formula  space group  case  theory  ΔH_f [eV atom⁻¹]  experiment
Lu2O3  Pnma  no spin  DFT-PBE  -3.41  Lu2O3 (Ia-3): formation enthalpy -452.8 kcal/mol (298 K, combustion calorimetry)
tetragonal YCo6  I4/mmm, No. 139  -  DFT-r2SCAN  0.01  -